DFT results

S diffusion along the Σ7 (21-30)[0001] symmetric tilt grain boundary in hcp Ru; RPBE (remark: the same calculation in r2SCAN missed its lab check); E_m of the substitutional S–Ru vacancy pair along [0001]: 1.66 eV; E_m of the substitutional S–Ru vacancy pair along [4-510]: 2.67 eV; barrier to sulfur migration by an interstitial or interstitialcy mechanism along [0001]: 1.00 eV
S diffusion along the coincidence interface of Ru(0001) with Ti-terminated TiN(111), matched at 16:13 surface cells, rotated by 13.9°, TiN strained by 0.3% and 0.3%; r²SCAN (remark: this method missed its lab check; an idealized interface); E_m of the substitutional S–Ru vacancy pair along [2-1-10]: 2.78 eV; E_m of the substitutional S–Ru vacancy pair along [01-10]: 2.78 eV; barrier to sulfur migration by an interstitial or interstitialcy mechanism along [2-1-10]: 1.77 eV; barrier to sulfur migration by an interstitial or interstitialcy mechanism along [01-10]: 1.77 eV